Simulation summary

[DFT-HSE06] CaZnOS (No. 186), vacancy on the Zn sublattice (V(Zn)) (remark: further charges may be stable): (+4/+2) transition level above the valence band = 0.26 eV, (+4/+2) transition level below the conduction band = 3.78 eV, (+2/0) transition level above the valence band = 0.90 eV, (+2/0) transition level below the conduction band = 3.14 eV, (0/-2) transition level above the valence band = 1.56 eV, (0/-2) transition level below the conduction band = 2.48 eV